Calculated properties

With r2SCAN, we obtain for BeWO(PO4)2 (space group P2/c) a heat of formation of -2.40 eV atom⁻¹. Calculations on NdOs$_2$ (space group #194) with r2SCAN yield a heat of formation of -0.13 eV atom⁻¹. Calculations on Sc3Se2S2 (space group C2/m) with r2SCAN+rVV10 yield a heat of formation of -2.10 eV atom⁻¹. Calculations on VO(PO$_4$) (space group #5) with r2SCAN yield a heat of formation of -2.42 eV atom⁻¹. Experimentally, VO(PO4) (phase not stated) has a formation enthalpy of -1658.5 kJ/mol (298 K). With r2SCAN+rVV10, we obtain for KScS2 (space group R-3m) a heat of formation of -2.06 eV atom⁻¹. Calculations on Heusler Fe$_2$TiSn (space group #225) with r2SCAN+rVV10 yield a heat of formation of -0.12 eV atom⁻¹. Calculations on Ge$_4$SeS$_7$ (space group #15) with optB86b-vdW yield a heat of formation of -0.31 eV atom⁻¹. With r2SCAN, we obtain for ScZrN$_2$ (space group #123) a heat of formation of -2.11 eV atom⁻¹. With r2SCAN, we obtain for ZnInON (space group #29) a heat of formation of -0.83 eV atom⁻¹. Calculations on Ti$_6$Ta$_2$CN$_7$ (space group #166) with r2SCAN yield a heat of formation of -1.67 eV atom⁻¹. With PBEsol, we obtain for La$_4$In$_3$ (space group #148) a heat of formation of -0.45 eV atom⁻¹. Calculations on LiGaGeSi$_4$As$_2$ (space group #156) with r2SCAN+rVV10 yield a heat of formation of -0.18 eV atom⁻¹. Calculations on SnSbSe$_2$F (space group #12) with HSE06+D3 yield a heat of formation of -0.90 eV atom⁻¹. Calculations on ZnSi$_6$P$_2$ (space group #141) with r2SCAN yield a heat of formation of -0.14 eV atom⁻¹. With r2SCAN, we obtain for 9R Li (space group #166) a heat of formation of 0.00 eV atom⁻¹. Calculations on CaWON$_2$ (space group #33) with rev-vdW-DF2 yield a heat of formation of -1.55 eV atom⁻¹.